First-principles data

BaRh3Zn2 (P6/mmm) by DFT (r2SCAN) => interband ε2 (0.5 eV) 85, interband ε2 (0.75 eV) 64, interband ε2 (1 eV) 42, interband ε2 (1.25 eV) 42, interband ε2 (1.5 eV) 27, interband ε2 (2 eV) 15
Sc₃Pd₅ (Cmmm) by DFT (r2SCAN) => interband ε2 (0.5 eV) 69, interband ε2 (0.75 eV) 49, interband ε2 (1 eV) 27, interband ε2 (1.25 eV) 22, interband ε2 (1.5 eV) 19, interband ε2 (2 eV) 17
HoAgSn (P63mc) by DFT (r2SCAN) => interband ε2 (0.5 eV) 3.8, interband ε2 (0.75 eV) 4.1, interband ε2 (1 eV) 20, interband ε2 (1.25 eV) 15, interband ε2 (1.5 eV) 14, interband ε2 (2 eV) 33
Hf2Rh3In (P4/mmm) by DFT (r2SCAN) => interband ε2 (0.5 eV) 32, interband ε2 (0.75 eV) 21, interband ε2 (1 eV) 17, interband ε2 (1.25 eV) 19, interband ε2 (1.5 eV) 18, interband ε2 (2 eV) 14
NdNiGa₂ (Cmmm) by DFT (r2SCAN) => interband ε2 (3 eV) 9.0, interband ε2 (5 eV) 9.7
Mg₂NiZn₂ (Ibam) by DFT (r2SCAN) => interband ε2 (0.5 eV) 113, interband ε2 (0.75 eV) 103, interband ε2 (1 eV) 65, interband ε2 (1.25 eV) 40, interband ε2 (1.5 eV) 32, interband ε2 (2 eV) 20
La₃Ga₅TaO₁₄ (P321) by DFT (r2SCAN) => interband ε2 (3 eV) 0.28, interband ε2 (5 eV) 0.07
TaAl₃ (I4/mmm) by DFT (r2SCAN) => interband ε2 (3 eV) 19, interband ε2 (5 eV) 15
Mg₂PdGa (P6₃/mmc) by DFT (r2SCAN) => interband ε2 (0.5 eV) 30, interband ε2 (0.75 eV) 31, interband ε2 (1 eV) 13, interband ε2 (1.25 eV) 10, interband ε2 (1.5 eV) 13, interband ε2 (2 eV) 19
BaPt₄Zn₉ (I4/mcm) by DFT (r2SCAN) => interband ε2 (3 eV) 8.9, interband ε2 (5 eV) 5.2
BaAuInSn₂ (I4mm) by DFT (r2SCAN) => interband ε2 (3 eV) 15, interband ε2 (5 eV) 5.1
Sc₄AgAu₂Ga (R3̄m) by DFT (r2SCAN) => interband ε2 (3 eV) 8.8, interband ε2 (5 eV) 8.0
Nb₅PdAu₄ (P4/mmm) by DFT (r2SCAN) => interband ε2 (0.5 eV) 74, interband ε2 (0.75 eV) 50, interband ε2 (1 eV) 37, interband ε2 (1.25 eV) 27, interband ε2 (1.5 eV) 24, interband ε2 (2 eV) 17
Sc₆MnP₂ (P6̄2m) by DFT (r2SCAN) => interband ε2 (3 eV) 9.3, interband ε2 (5 eV) 8.6
Ni₅Ge₃ (Cmmm) by DFT (r2SCAN) => interband ε2 (3 eV) 10, interband ε2 (5 eV) 14
Mg5Pd4In (P4/mmm) by DFT (r2SCAN) => interband ε2 (0.5 eV) 82, interband ε2 (0.75 eV) 50, interband ε2 (1 eV) 32, interband ε2 (1.25 eV) 21, interband ε2 (1.5 eV) 18, interband ε2 (2 eV) 13
Sc₃PdZn₃Ge₂ (P6̄2m) by DFT (r2SCAN) => interband ε2 (0.5 eV) 22, interband ε2 (0.75 eV) 42, interband ε2 (1 eV) 27, interband ε2 (1.25 eV) 23, interband ε2 (1.5 eV) 17, interband ε2 (2 eV) 19
TaMoTe4 (Pmn21) by r2SCAN+rVV10 => interband ε2 (0.5 eV) 19, interband ε2 (0.75 eV) 19, interband ε2 (1 eV) 20, interband ε2 (1.25 eV) 14, interband ε2 (1.5 eV) 11, interband ε2 (2 eV) 11
IrAl2 (Cmcm) by DFT (r2SCAN) => interband ε2 (0.5 eV) 20, interband ε2 (0.75 eV) 18, interband ε2 (1 eV) 11, interband ε2 (1.25 eV) 12, interband ε2 (1.5 eV) 9.4, interband ε2 (2 eV) 7.1
Ba2PdAuIn4 (Amm2) by DFT (r2SCAN) => interband ε2 (0.5 eV) 55, interband ε2 (0.75 eV) 36, interband ε2 (1 eV) 27, interband ε2 (1.25 eV) 24, interband ε2 (1.5 eV) 19, interband ε2 (2 eV) 15
SrScHfPt₂ (I4̄m2) by DFT (r2SCAN) => interband ε2 (3 eV) 6.9, interband ε2 (5 eV) 7.4
Sc₂ZrZn (Imm2) by DFT (r2SCAN) => interband ε2 (3 eV) 13, interband ε2 (5 eV) 5.5
V₅Si (Cmmm) by DFT (r2SCAN) => interband ε2 (0.5 eV) 82, interband ε2 (0.75 eV) 68, interband ε2 (1 eV) 48, interband ε2 (1.25 eV) 31, interband ε2 (1.5 eV) 26, interband ε2 (2 eV) 23
Rh₂Cu₂Zn₃ (R3̄m) by DFT (r2SCAN) => interband ε2 (0.5 eV) 76, interband ε2 (0.75 eV) 46, interband ε2 (1 eV) 29, interband ε2 (1.25 eV) 19, interband ε2 (1.5 eV) 17, interband ε2 (2 eV) 17